We ran PBE on Gd5H7S4 in R3m and found that its largest local moment is 6.76 μB, its magnetization is 0.00 T and its min(E_non-FM) − EFM is -4 meV per magnetic atom.

When CuCrO(PO4) in C2/c is calculated with r2SCANh, the largest local moment is 2.45 μB, the magnetization is 0.27 T and the min(E_non-FM) − EFM is -24 meV per magnetic atom.

When KMnGaAs2 in I-4m2 is calculated with r2SCAN, the largest local moment is 3.93 μB, the magnetization is 0.00 T and the min(E_non-FM) − EFM is -252 meV per magnetic atom.

When Na2ZnF6 in Fm-3m is calculated with r2SCAN, the largest local moment is 0.44 μB, the magnetization is 0.00 T and the min(E_non-FM) − EFM is -13 meV per magnetic atom.

When Sm4Sc22Au7 in R-3 is calculated with r2SCAN (remark: 4f moments left out; the magnetic order is undecided), the largest local moment is 0.32 μB, the magnetization is 0.02 T and the abs((N_↑ − N_↓)/(N_↑ + N_↓)) at EF is 25 %.

When LiAgF3 in Pnma is calculated with r2SCAN, the largest local moment is 0.49 μB, the magnetization is 0.00 T and the min(E_non-FM) − EFM is -44 meV per magnetic atom.

We ran r2SCAN on Ti6CoSb in Pm-3 and found that its largest local moment is 1.30 μB, its magnetization is 0.09 T, its abs((N_↑ − N_↓)/(N_↑ + N_↓)) at EF is 19 % and its min(E_non-FM) − EFM is 10 meV per magnetic atom.

We ran r2SCAN on Fe5Si2P in I4/mcm and found that its largest local moment is 2.27 μB, its magnetization is 1.31 T, its abs((N_↑ − N_↓)/(N_↑ + N_↓)) at EF is 61 % and its min(E_non-FM) − EFM is 26 meV per magnetic atom.

When Ni2ScMoO6 in P1 is calculated with r2SCAN+U, the largest local moment is 1.67 μB, the magnetization is 0.11 T and the min(E_non-FM) − EFM is -27.2 meV per magnetic atom.

We ran r2SCAN on SrEuZr2O6 in Pmn21 (remark: the magnetic order is undecided) and found that its largest local moment is 6.68 μB, its magnetization is 0.59 T and its min(E_non-FM) − EFM is 0.0 meV per magnetic atom.

We ran r2SCAN on Ag2F5 in C2/m and found that its largest local moment is 0.33 μB.

We ran r2SCAN on Y2MgFe3 in R-3m and found that its largest local moment is 2.67 μB, its magnetization is 0.00 T, its abs((N_↑ − N_↓)/(N_↑ + N_↓)) at EF is 0.0 % and its min(E_non-FM) − EFM is -68.3 meV per magnetic atom.

When molybdenum trichloride in P6_3/mcm is calculated with r2SCANh, the largest local moment is 1.92 μB and the magnetization is 0.00 T.

We ran r2SCAN+U on Rb2NiPdF6 in Fm-3m and found that its largest local moment is 1.69 μB and its magnetization is 0.00 T.

When iron(III) chloride in R-3c is calculated with r2SCAN+rVV10, the largest local moment is 3.87 μB, the magnetization is 0.00 T and the min(E_non-FM) − EFM is -181 meV per magnetic atom. Experiment gives FeCl3 (rhombohedral) an ordered moment of 4.3 μB (for Fe, neutron diffraction).

When MnSbF8 in Cmcm is calculated with r2SCAN+U+rVV10, the largest local moment is 3.35 μB, the magnetization is 0.00 T and the min(E_non-FM) − EFM is -28 meV per magnetic atom.